Simulation summary

With DFT-PBE, we obtain for the Ni-Ag compound NiAg [R-3m] an a of 2.742 Å, a lattice parameter c of 13.22 Å, a ρ of 9.643 g/cm3 and a mean distance to the closest neighbouring atom of 2.713 Å. With DFT (r2SCAN), we obtain for ordered Hf0.5Zr0.5O2 [Pc] a CBM effective mass of 2.33 m₀. With PBE+U, we obtain for the strontium calcium manganese fluoride SrCaMnF6 [Aea2] an average volume per atom of 14.6 Å³/atom. With PBE+D3(BJ), we obtain for the hafnium vanadium platinum telluride HfVPtTe6 [P3m1] ((0001) plane strained biaxially by +1.5%, remaining dimensions unchanged) a mean distance to the closest neighbouring atom of 2.770 Å, a shortest Pt nearest-neighbour distance of 2.679 Å and a d_max from Pt to its first coordination shell of 2.685 Å. Calculations on GePb3 [P-4m2] (P = 1 GPa) with DFT-PBEsol (remark: doubtful) yield a mean Fermi velocity ⟨vF⟩ of 6.116 10⁵ m/s. Calculations on the tantalum tin selenide TaSnSe4 [P-6m2] with PBE+D3(BJ) yield a ρ of 7.483 g/cm3, a mean distance to the closest neighbouring atom of 2.675 Å, an a of 3.581 Å, a lattice parameter c of 12.30 Å and an average distance from the Sn site to its 6 nearest neighbors of 2.722 Å. Calculations on an ultrathin sheet of GeSb2Se2Te2 (biaxial in-plane strain ε = +1.2%) with DFT (LDA) yield a CBM effective mass of 0.10 m₀. Calculations on Hf3As2S3 [P-62m] with DFT-PBE yield a ΔHf of -1.09 eV per atom. With DFT-PBEsol, we obtain for Mn2ZrTiO6 [R3] (+2.4% biaxial strain in the (0001) plane) (remark: not the ground state; doubtful) a strain energy of 11.72 meV/atom. With mBJ, we obtain for ScInAlN3 [I4mm] a direction-averaged hole mass mh (harmonic mean) of 0.733 m₀. With HSE06@PBE, we obtain for an ultrathin sheet of ordered PbS0.5Se0.5 (in the Sn2SSe lattice) (remark: doubtful: the k-points may have missed a band edge, or a crossing of bands) a calculated E_gap of 0.86 eV. Calculations on the Mn-Ga compound Mn3Ga [Pm] (-0.75% equibiaxial strain in (001)) with DFT-PBEsol yield an a of 4.914 Å, a length of lattice vector b of 4.153 Å, a lattice parameter c of 5.162 Å, a ρ of 8.405 g/cm3, a mean distance to the closest neighbouring atom of 2.426 Å and a shortest Mn nearest-neighbour distance of 2.395 Å. When unstrained Mn3Ga (tetragonal, I4/mmm) is measured, the density is 7184 kg/m³, or 7.184 g/cm³ (300 K, from X-ray cell).